Calculations on KGeBrF2 in P21/m, No. 11 with HSE06 yield a calculated band gap of 4.57 eV. Calculations on Na2Sr(CO3)2 in P1, No. 1 with HSE06 yield a calculated band gap of 6.05 eV. Calculations on PtGeS in P213 with HSE06 yield a calculated band gap of 1.55 eV. Calculations on KSi4(SeH)3Se7 in P-1 with r2SCAN+rVV10 yield a calculated band gap of 2.84 eV. Calculations on Tl2GeI4 in Pbca, No. 61 with HSE06 yield a calculated band gap of 1.90 eV. With HSE06, we obtain for bismuth(III) oxybromide (BiOBr) in Pnma, No. 62 a calculated band gap of 3.62 eV. Experimentally, BiOBr (P4/nmm) has an optical gap of 2.84 eV (Tauc plot). Calculations on Rb3LuF6 in I4/mmm, No. 139 with HSE06 yield a calculated band gap of 6.75 eV. Calculations on TlTa2Te4 in R-3m with r2SCAN+rVV10 yield a calculated band gap of 0.00 eV. Calculations on KGa3 in I-4m2 with DD-RSH-CAM with spin-orbit coupling yield a calculated band gap of 0.38 eV. Calculations on stannous selenide (SnSe) in R-3m, No. 166 with HSE06+D3 yield a calculated band gap of 0.00 eV. Experimentally, SnSe (layered orthorhombic, Pnma) has a band gap of 0.86 eV (298 K). With r²SCAN, we obtain for FrAcHf2O6 in Pmn21, No. 31 a calculated band gap of 3.89 eV. With r²SCAN, we obtain for YTc3B2 in P6/mmm, No. 191 a calculated band gap of 0.00 eV.